{"compound": "Ni2Se3 (nickel selenide)", "space_group": "R-3", "method": "r2SCAN+rVV10", "heat of formation [eV/atom]": -0.34}
{"compound": "HfIr6Ge6 (hafnium iridium germanide)", "space_group": "P6/mmm", "method": "MS0", "DOS within ~0.4 eV of EF [states/eV per atom]": 0.266}